First-principles data

When an In atom (bonded to 5 O at 2.09 to 2.24 Å) in amorphous InGaZnO4 (defect-free, quenched sample 7) is calculated with r2SCAN (remark: such values missed their lab check, which had only other elements; a learned potential made the glass), the quadrupole coupling constant C_Q of ¹¹⁵In is -156 MHz and the asymmetry parameter of the nuclear quadrupole interaction is 0.44.